{"formula": "Dy14In2O25", "sg": "No. 1", "xc": "hybrid DFT (HSE06)", "remark": "4f levels left out", "computed bandgap [eV]": 4.77}
{"formula": "InMg2N", "sg": "No. 63", "case": "Va_In^{0}, In-rich", "xc": "DFT (r2SCAN)", "defect formation energy [eV]": 0.43}
{"formula": "BiCa3I3", "sg": "No. 194", "xc": "r2SCAN+rVV10", "atomic volume [Å3/atom]": 38.2}
{"formula": "BaCuS2SeTb", "sg": "No. 62", "case": "(101) slab", "xc": "DFT (r2SCAN)", "surface formation energy [J m⁻²]": 0.54}
{"formula": "AgO2Y", "sg": "No. 166", "xc": "DFT (r2SCAN)", "mass density [g cm⁻³]": 5.76, "energy above the lowest-energy combination of other phases [meV per atom]": -6, "E_coh [eV atom⁻¹]": 5.65}
{"formula": "Cu4K2O8Sr", "sg": "No. 71", "xc": "DFT (r2SCAN)", "computed lowest direct bandgap [eV]": 1.40}
{"formula": "Hg2MgO2", "sg": "No. 166", "xc": "DFT (r2SCAN)", "net spin moment [μB/atom]": 0.00}
{"formula": "LiCr4Tc(CO)20(C2HNF2)3(CN)F2", "sg": "P1", "xc": "r2SCAN+rVV10", "remark": "the magnetic order is undecided", "highest magnetic moment on any atom [μB]": 3.01, "volume magnetization μ0M [T]": 0.06, "E(lowest non-FM order) − E(FM) [meV per magnetic atom]": 0.0}
{"formula": "Ga24NbB7N32", "sg": "P1", "xc": "hybrid DFT (HSE06)", "formation energy [eV atom⁻¹]": -0.51}
{"formula": "GeLaMn", "sg": "No. 129", "xc": "DFT (r2SCAN)", "mass density [g cm⁻³]": 6.45, "E_coh [eV atom⁻¹]": 4.36}
{"formula": "B4AsP3", "sg": "Pmn21", "xc": "DFT (r2SCAN)", "atomic volume [Å3/atom]": 12.1}
{"formula": "CaLa3Co4Al8", "sg": "Cmcm", "xc": "DFT (r2SCAN)", "mass density [g cm⁻³]": 4.99, "energy above the lowest-energy combination of other phases [meV per atom]": 84, "E_coh [eV atom⁻¹]": 4.25, "electronic DOS g(EF) [per eV per atom]": 0.45}
{"formula": "Lu8O19Si4", "sg": "No. 1", "xc": "hybrid DFT (HSE06)", "computed bandgap [eV]": 2.40}
{"formula": "orthorhombic Cu4S4Sn", "case": "H_i", "xc": "the study of a defect (r2SCAN, against HSE06's band edges)", "E_form (mid-gap Fermi level, growth conditions favoring the defect) [eV]": 1.17}
{"formula": "N6O2Zr7", "sg": "No. 194", "case": "(0001) slab", "xc": "DFT (r2SCAN)", "surface formation energy [J m⁻²]": 0.11}
{"formula": "AlBa2Se3", "sg": "No. 167", "xc": "hybrid DFT (HSE06)", "computed lowest direct bandgap [eV]": 2.65, "computed SOC-corrected band gap [eV]": 2.37}
{"formula": "C19Sc10V10", "sg": "No. 166", "case": "H_i", "xc": "DFT (r2SCAN)", "binding energy of an extra hydrogen atom to the host lattice [eV]": 1.09, "relaxation volume of one H interstitial [Å3]": -0.6, "change in total magnetization of the cell upon insertion of one H atom [μB]": 0.00}
{"formula": "mercury ferrite", "sg": "No. 227", "xc": "r2SCAN+rVV10", "G-modulus [GPa]": 39, "E-modulus [GPa]": 108}
{"formula": "BNi3Zn", "sg": "No. 221", "xc": "DFT (r2SCAN)", "mass density [g cm⁻³]": 7.81, "energy above the lowest-energy combination of other phases [meV per atom]": 147, "E_coh [eV atom⁻¹]": 4.46, "electronic DOS g(EF) [per eV per atom]": 0.80}
{"formula": "B2GeNi6", "sg": "No. 71", "case": "(100) slab, no spin", "xc": "DFT (r2SCAN)", "surface formation energy [J m⁻²]": 1.83}
{"formula": "Cu5Rb2Te5", "sg": "No. 63", "xc": "DFT (r2SCAN)", "net spin moment [μB/atom]": 0.00}
{"formula": "MgSeTe2Zn2", "sg": "No. 156", "xc": "r2SCAN+rVV10", "atomic volume [Å3/atom]": 27.5}
{"formula": "As2O5", "sg": "Pnma", "xc": "DFT (r2SCAN)", "formation energy [eV atom⁻¹]": -1.15, "measured": "As2O5 (P212121): formation enthalpy -921 kJ/mol, or -1.36 eV/atom (298 K)"}
{"formula": "Al6Au2Ti3Zn", "sg": "No. 123", "xc": "r2SCAN+rVV10", "net spin moment [μB/atom]": 0.00}